{"formula": "Ba2PdGe(11-20) surface", "sg": "R3m", "case": "t_film = 6.7 Å", "xc": "GGA-PBEsol", "workfunction [eV]": 2.76}
{"formula": "HfPd3Al2", "sg": "P-3m1", "case": "Au(Pd) (next to 7 Al, 1 Hf and 6 Pd), substitution level 1/18", "xc": "GGA-PBEsol", "DOS near E_F (about ±0.4 eV) [states/eV per atom]": 0.462}
{"formula": "Sr2Ga3(100) surface", "sg": "Fdd2", "case": "t_film = 7.8 Å", "xc": "HSE", "DOS near E_F (about ±0.2 eV) [states/eV per atom]": 0.488}
{"formula": "L12 TaRh3(111) surface", "case": "t_film = 6.7 Å", "xc": "r²SCAN", "surface energy [J/m^2]": 2.66}
{"formula": "K2In2AsP", "sg": "P-1", "xc": "HSE", "remark": "doubtful", "conduction-band effective mass [mₑ]": 0.21}
{"formula": "Hf3Ti2S2Se8", "sg": "C2/m", "case": "sheet, 2 layers", "xc": "r²SCAN+D3(BJ)", "conduction band minimum below the vacuum level [eV]": 5.44}
{"formula": "platinum silicide (PtSi)", "sg": "I4/mcm", "xc": "AM05", "DOS near E_F (about ±0.2 eV) [states/eV per atom]": 0.170}
{"formula": "InGaAl2S4Se2", "sg": "Cm", "xc": "HSE06+D3", "crystallographic density D_x [g/cm³]": 3.892, "mean nearest-neighbour distance [Å]": 2.313, "a [Å]": 19.58, "lattice parameter b [Å]": 3.771, "c-axis lattice parameter [Å]": 6.066, "lattice angle β of the conventional cell [degrees]": 91.17}
{"formula": "Mg2PbF6", "sg": "P-31m", "case": "(10-11) surface, 10.3 Å film", "xc": "r²SCAN", "surface energy [J/m^2]": 0.52}
{"formula": "TiAu2", "sg": "I4/mmm", "case": "(101) surface, 6.3 Å film", "xc": "r²SCAN", "surface energy [J/m^2]": 1.87}
{"formula": "LaAuSn", "sg": "F-43m", "case": "(110) surface, 7.3 Å film", "xc": "PET-MAD-S 1.6 (machine-learned potential)", "surface energy [J/m^2]": 1.06}
{"formula": "Sc4CS3(100) surface", "sg": "I4/mmm", "case": "t_film = 5.0 Å", "xc": "HSE", "remark": "doubtful: it includes the strain energy of another functional's geometry", "surface energy [J/m^2]": 0.63}
{"formula": "B4PAs2Sb(11-20) surface", "sg": "R3m", "case": "t_film = 3.4 Å", "xc": "r²SCAN+rVV10", "VBM depth below vacuum [eV]": 5.57}
{"formula": "Co8PdS8", "sg": "I4/mmm", "case": "Sn(Co), substitution level 1/16", "xc": "r²SCAN", "a [Å]": 7.064, "c-axis lattice parameter [Å]": 10.14, "doped-site bond distance d_avg, averaged over the 4 nearest neighbours [Å]": 2.568, "atomic volume change ΔΩ/Ω_0 [%]": 4.175}
{"formula": "TiMo2Al", "sg": "F-43m", "case": "(110) surface, 6.6 Å film", "xc": "vdW-DF-cx", "remark": "doubtful: it includes the strain energy of another functional's geometry", "surface energy [J/m^2]": 2.58}
{"formula": "NbSn4S6Se4", "sg": "P3m1", "case": "P(Se) (site 3 of 4), substitution level 1/12", "xc": "HSE06+D3(BJ)", "DOS near E_F (about ±0.4 eV) [states/eV per atom]": 0.204}
{"formula": "zinc-blende mercury selenide", "sg": "F-43m", "case": "Fe(Hg), substitution level 1/27", "xc": "HSE", "net μ_spin per cell [μ_B]": 4, "maximum site-projected spin moment [μ_B]": 3.813}
{"formula": "argyrodite Li6PO5Cl", "case": "neutral Cl(i), 52 atoms per supercell, pure elements as reference", "xc": "r²SCAN+D3(BJ)", "formation energy [eV]": 6.71}
{"formula": "Pt5PdCu4(110) surface", "sg": "P4/mmm", "case": "t_film = 7.7 Å", "xc": "EAM (force field)", "surface energy [J/m^2]": 2.37}
{"formula": "Ca5NbN4F2", "sg": "Amm2", "case": "neutral V(Ca) (4-fold site), 36 atoms per supercell, pure elements as reference", "xc": "r²SCAN", "formation energy [eV]": 0.72}
{"formula": "V3Cr(110) surface", "sg": "P4/mmm", "case": "t_film = 4.1 Å", "xc": "HSE", "remark": "doubtful: it includes the strain energy of another functional's geometry", "surface energy [J/m^2]": 2.97}
{"formula": "Sc2MnNiO6", "sg": "P2_1/c", "xc": "r²SCAN", "remark": "not the ground state", "cell volume per atom [Å^3/atom]": 9.8}
{"formula": "SrCo2GeN", "sg": "Cmcm", "xc": "PET-OMat-S (machine-learned potential)", "ΔE_f [eV per atom]": -0.45}
{"formula": "SrMg2Zn2O5", "sg": "C2/m", "xc": "rigid-ion Morse (force field)", "shear modulus (VRH average) [GPa]": 65.11, "E_Hill [GPa]": 161.9, "maximum zone-centre phonon frequency ω_max of the modelled cell [1/cm]": 702.8, "Poisson's ratio (Voigt–Reuss–Hill average)": 0.243, "polycrystalline longitudinal elastic wave velocity v_l [km s⁻¹]": 6.114, "polycrystalline shear wave velocity [km s⁻¹]": 3.560}
{"formula": "MgNi2H3", "sg": "Cmce", "case": "(110) surface, 4.0 Å film", "xc": "r²SCAN", "workfunction [eV]": 3.45}
{"formula": "Zr2TaFe(110) surface", "sg": "P4mm", "case": "t_film = 8.8 Å", "xc": "HSE", "DOS near E_F (about ±0.2 eV) [states/eV per atom]": 0.515, "near-E_F spin polarization [%]": -20.88, "maximum site-projected spin moment [μ_B]": 2.694}
{"formula": "Fe6BGe2", "sg": "P-62m", "xc": "r²SCAN", "DOS near E_F (about ±0.4 eV) [states/eV per atom]": 0.452, "near-E_F spin polarization [%]": -62.24, "maximum site-projected spin moment [μ_B]": 2.550}
{"formula": "Ca5Se4Te(001) surface", "sg": "I4/m", "case": "t_film = 9.0 Å", "xc": "HSE12+SOC", "calculated bandgap energy [eV]": 3.22}
{"formula": "Mg2In3", "sg": "R-3m", "case": "neutral In(Mg), 35-site supercell, μ_In at the In-rich limit", "xc": "r²SCAN", "formation energy [eV]": 0.07}
{"formula": "TiNbO4", "sg": "Cm", "case": "neutral V(Nb) (site 2 of 3), 36-atom supercell", "xc": "r²SCAN", "mean outward displacement of first-shell atoms from the defect site [Å]": 0.139, "maximum host-atom displacement [Å]": 0.262}
{"formula": "K2SrZn2S4", "sg": "C2/m", "case": "neutral V(K), 27-atom supercell", "xc": "HSE", "remark": "doubtful: the run may have ended in a false, metastable or unconverged electronic or spin state", "calculated largest energy gap near the Fermi level [eV]": 3.326, "net μ_spin per cell [μ_B]": 0.000, "maximum site-projected spin moment [μ_B]": 0.053}
{"formula": "HfMoSn3Se10", "sg": "Cm", "xc": "rev-vdW-DF2", "ΔE_f [eV per atom]": -0.50}